Computed values

compound & space group & system & theory & remark & result & measured \\
\hline
MgMn$_2$P$_2$ & P-3m1 & - & PET-OMat-S (machine-learned potential) & - & formation energy -0.5 eV/atom & - \\
silver aluminum sulfide & R-3m & (0001)-plane biaxial strain: -1% & DD-RSH-CAM & - & computed band gap 2.8 eV & unstrained AgAlS2 (chalcopyrite, I-42d): band gap = 3.13 eV \\
rhombohedral YMn₂Zn & R3m & - & MACE-MPA-0 (machine-learned potential) & without LO-TO splitting & top zone-centre optical mode 230 cm^-1 & - \\
Sn$_3$Si$_4$C$_3$ & R3m & (0001)-plane biaxial strain: +3% & PET-OMat-S (machine-learned potential) & - & cell volume per atom 19 Å³ per atom & - \\
Cu$_2$ZnCl$_4$ & P-42m & using the Cu$_2$ZnBr$_4$ cell parameters & AM05 & without LO-TO splitting & top zone-centre optical mode 239 cm^-1 & - \\
triclinic CdIn₂TeSSe₂ & P1 & - & DFT-PBEsol & - & formation energy -0.5 eV/atom & - \\
Sr4BaS5 & I4/mmm & on the lattice of Sr4PbS5 & DFT-HSE06 & - & computed direct gap E$_g$,dir 3.238 eV & - \\
Ti$_3$MoGe$_2$ & P4/mmm & - & DFT-HSE06 & - & computed band gap 0.0 eV & - \\
AcScSO$_6$ & P312 & - & DFT-PBEsol & - & min. optical phonon freq. at Γ (imag. as negative) 64.95 cm^-1; direction-averaged optical dielectric constant 4.028; directionally averaged long-wavelength refractive index 2.007; birefringence Δn (n$_e$ − n$_o$) -0.096 & - \\
SrCaO2 & I41/amd & - & rigid-ion Morse (force field) & - & cell volume per atom 15 Å³ per atom & - \\
Hf$_4$SiGe$_3$ & Pm & - & DFT-PBEsol & - & formation energy -0.8 eV/atom & - \\
Y$_3$Ni$_2$Cu & P4/mmm & - & DFT-PBEsol & - & min. optical phonon freq. at Γ (imag. as negative) 62.88 cm^-1 & - \\